Calculated properties

Q: What does rev-vdW-DF2 give for PtF6* ⟶ PtF5* + F* on a 17.7 nm⁻² Pt-precovered, Si-terminated PtSi(011) surface (b < a < c) (1.58 nm² of surface per periodic cell)?
A: The r(Pt···F) of the scissile bond in the transition structure is 2.39 Å, the ν‡ (magnitude of the imaginary frequency, fixed slab) is 172 1/cm, the transition-state net Bader charge of the adsorbate is -1.43 e and the ZPE difference between transition state and initial state is -0.02 eV.